compound, symmetry, case, theory, remark, result
Nb7Zr, "P2/m, #10", -2.25% biaxial strain in the (100) plane, PBEsol, -, maximum first-shell Nb–neighbour separation r_max 3.349 Å; relative change in the (100) interplanar spacing 3.508 %
AlNbO4, Pbcn, -, r2SCAN, -, maximum first-shell Nb–neighbour separation r_max 2.099 Å
WNbO4, "Cmmm, #65", -, PBEsol, -, maximum first-shell Nb–neighbour separation r_max 2.065 Å
VMoNb2O8, "Pm, #6", +2% uniaxial strain along [100], PBEsol, -, maximum first-shell Nb–neighbour separation r_max 2.076 Å; average lateral strain -0.829 %
V2Nb2CN3, "Imm2, #44", -, r2SCAN, -, maximum first-shell Nb–neighbour separation r_max 2.214 Å
Nb8C3N5, Pmmm, +1% biaxial strain in the (001) plane, PBE, -, maximum first-shell Nb–neighbour separation r_max 2.279 Å; relative change in the (001) interplanar spacing -1.024 %
Nb7HfC2N6, "Pmm2, #25", -1.2% biaxial strain in the (100) plane, r2SCAN, -, maximum first-shell Nb–neighbour separation r_max 2.279 Å; relative change in the (100) interplanar spacing 0.449 %
Nb2TaSe6, "C2/m, #12", +1.5% biaxial strain in the (001) plane, PBE+D3(BJ), -, maximum first-shell Nb–neighbour separation r_max 2.684 Å; relative change in the (001) interplanar spacing -0.781 %
NbTa3O10, "Pmm2, #25", +2% biaxial strain in the (100) plane, PBE, -, maximum first-shell Nb–neighbour separation r_max 2.298 Å; relative change in the (100) interplanar spacing -0.327 %
W3Nb3C5, "Cm, #8", -1.6% biaxial strain in the (001) plane, r2SCAN, -, maximum first-shell Nb–neighbour separation r_max 2.256 Å; relative change in the (001) interplanar spacing 1.264 %
yttrium niobate (YNbO4), "P2_1, #4", -1.6% biaxial strain in the (100) plane, PBEsol, -, maximum first-shell Nb–neighbour separation r_max 2.146 Å; relative change in the (100) interplanar spacing 1.234 %
Hf2Ta3NbC6, Pm, -1% biaxial strain in the (001) plane, r2SCAN, -, maximum first-shell Nb–neighbour separation r_max 2.252 Å; relative change in the (001) interplanar spacing 0.602 %
Nb2TiHfN4, "P2/m, #10", +2% uniaxial strain along [010], PBEsol, -, maximum first-shell Nb–neighbour separation r_max 2.237 Å; average lateral strain -0.569 %
Pt2MoNb, "Pm, #6", +2% biaxial strain in the (001) plane, r2SCAN, -, maximum first-shell Nb–neighbour separation r_max 2.936 Å; relative change in the (001) interplanar spacing -1.930 %
Nb4Ta2AsP5, "Imm2, #44", -1.5% biaxial strain in the (001) plane, PBEsol, -, maximum first-shell Nb–neighbour separation r_max 2.587 Å; relative change in the (001) interplanar spacing 1.604 %
VNbO4, Cmmm, +0.5% biaxial strain in the (001) plane, PBEsol, -, maximum first-shell Nb–neighbour separation r_max 2.000 Å; relative change in the (001) interplanar spacing -0.427 %
Nb8AsP7, "C2, #5", +1.5% biaxial strain in the (001) plane, PBE, -, maximum first-shell Nb–neighbour separation r_max 2.615 Å; relative change in the (001) interplanar spacing -0.625 %
Ti3NbO8, "C2/m, #12", +1.2% biaxial strain in the (001) plane, PBEsol, -, maximum first-shell Nb–neighbour separation r_max 2.004 Å; relative change in the (001) interplanar spacing -1.534 %
MoNbAs4, "Cm, #8", +2.4% uniaxial strain along [010], r2SCAN, -, maximum first-shell Nb–neighbour separation r_max 3.458 Å; average lateral strain -0.626 %
NbW3, Cmmm, -1.5% biaxial strain in the (001) plane, PBEsol, -, maximum first-shell Nb–neighbour separation r_max 2.807 Å; relative change in the (001) interplanar spacing 1.345 %
VNb5N3, "Cm, #8", +0.75% biaxial strain in the (001) plane, PBE, -, maximum first-shell Nb–neighbour separation r_max 2.215 Å; relative change in the (001) interplanar spacing -0.625 %
NbZr2HfN4, "Cmmm, #65", +2.25% biaxial strain in the (001) plane, PBEsol, -, maximum first-shell Nb–neighbour separation r_max 2.338 Å; relative change in the (001) interplanar spacing -1.514 %
Nb8CN7, "C2/m, #12", +0.5% uniaxial strain along [100], r2SCAN, -, maximum first-shell Nb–neighbour separation r_max 2.226 Å; average lateral strain -0.126 %
LaYNb2O8, P2, "+1.5% biaxial strain in the (100) plane, other dimensions held", r2SCAN, doubtful: the result may have an error that comes from the set-up or the analysis, maximum first-shell Nb–neighbour separation r_max 2.293 Å
NbScSr4Se8, "C2/m, #12", at 4 GPa, PBE, -, maximum first-shell Nb–neighbour separation r_max 2.566 Å; ΔV/V_0 -7.399 %
VNb7, "P2/m, #10", +0.8% uniaxial strain along [010], PBEsol, -, maximum first-shell Nb–neighbour separation r_max 3.304 Å; average lateral strain -0.356 %
Nb4AsP3, "C2, #5", +3% uniaxial strain along [010], PBEsol, -, maximum first-shell Nb–neighbour separation r_max 2.587 Å; average lateral strain -0.777 %
ZrTaNbN3, C2/c, +0.5% uniaxial strain along [001], PBE, -, maximum first-shell Nb–neighbour separation r_max 2.332 Å; average lateral strain -0.155 %
NbTaY2O8, "C2, #5", +2.25% biaxial strain in the (010) plane, PBE, -, maximum first-shell Nb–neighbour separation r_max 1.941 Å; relative change in the (010) interplanar spacing -1.566 %
NbTa2Si6, "C222, #21", -, PBEsol, -, maximum first-shell Nb–neighbour separation r_max 2.811 Å
Co2RuNb, "Pmm2, #25", +1% uniaxial strain along [100], PBEsol, -, maximum first-shell Nb–neighbour separation r_max 2.675 Å; average lateral strain -0.352 %
NbTaP4, "Cm, #8", +3.6% uniaxial strain along [100], PBEsol, -, maximum first-shell Nb–neighbour separation r_max 3.230 Å; average lateral strain -0.794 %